With DFT-PBEsol, we obtain for ordered Si₀.₅Ge₀.₅ in Cm, #8 a cell volume per atom of 21.4 Å³ per atom.
With DFT-PBE, we obtain for monoclinic zirconium dioxide in P2₁/c, #14 (-1.5% (010) biaxial strain, out-of-plane dimension fixed) a strain energy per atom of 6.802 meV/atom and a mean biaxial stress (tension positive) of -5.472 GPa.
With DFT-PBEsol, we obtain for CdSnSiGeO7 in P1 (-1.2% uniaxial strain along [010]) (remark: doubtful) a mh* (harmonic average over directions) of 2.147 m0.
With vdW-DF-cx, we obtain for Hf₃N₄ (hafnium(IV) nitride) in Fd-3m, #227 a Hill shear modulus of 96.48 GPa, an E_VRH of 254.6 GPa, an elastic modulus C11 of 333.9 GPa, an elastic modulus C12 of 185.6 GPa and an elastic modulus C44 of 115.1 GPa.
Calculations on InNO4 in P3221 with HSE06@PBE yield a calculated Eg of 3.35 eV.
With PET-OMat-S+D3(BJ) (machine-learned potential), we obtain for HfPtSi in Pnma (+1% biaxial strain in the (001) plane) a min. optical phonon freq. at Γ (imag. as negative) of 80.86 1/cm.
With non-SCC DFTB (tight binding), we obtain for high quartz (silicon dioxide) (-2.4% (0001) biaxial strain) a strain energy per atom of 6.441 meV/atom and a mean biaxial stress (tension positive) of -3.286 GPa.
Calculations on Sc3InN4 in P4/mmm (-2% uniaxial strain along [100]) with DFT-PBEsol (remark: doubtful: the gap is so narrow that the bands may be crossed or inverted) yield a calculated Eg of 0.12 eV.